When a Cu4P10Sn(11-20) slab (R3m) is calculated with DFT-r2SCAN, the surface energy σ is 0.87 J/m².
When a MgO3Pb(11-26) slab (R-3) is calculated with DFT-r2SCAN, the surface energy σ is 1.23 J/m².
We ran DFT-r2SCAN on an Al2Te6Zn3(11-20) slab (R3) and found that its surface energy σ is 0.37 J/m².
When an AsHgSb(211) slab (I212121) is calculated with r2SCAN+rVV10 (remark: perhaps lowered by a distortion), the surface energy σ is 0.43 J/m².
We ran DFT-r2SCAN on a GeMn6N2Zn(100) slab (P4/mmm) and found that its surface energy σ is 1.15 J/m².
We ran r2SCAN+rVV10 on the (01-12) surface of LiGeCl3 (R3c) and found that its surface energy σ is 0.18 J/m².
When a B2 AlRu(310) slab is calculated with DFT-r2SCAN, the surface energy σ is 2.71 J/m².
When the (10-10) surface of MnFe4Ga (P-3m1) is calculated with DFT-r2SCAN, the surface energy σ is 2.11 J/m².